{"formula": "V2Ca2SrO8", "sg": "C2/m", "xc": "vdW-DF3-opt2", "remark": "doubtful: it includes the strain energy of another functional's geometry", "ΔE_mix vs. C2/m Ca3V2O8 and C2/m Sr3V2O8 [meV/atom]": -0.233}